DD-PBE0 on HSE06 geometries predicts that a substitutional Fe dopant (Fe<sub>Si</sub>) in diamond cubic Si (charge -1, spin 5/2, about Td symmetry, nucleus: Si with 4 Si at 2.35 to 2.36 Å, 7.7 Å from the atom with the most spin, mean of 12 alike) (remark: the isotropic part lacks core polarization) has an A<sub>iso</sub>(²⁹Si) of -1.09 MHz and a b(²⁹Si) (A∥ = a + 2b) of -0.24 MHz.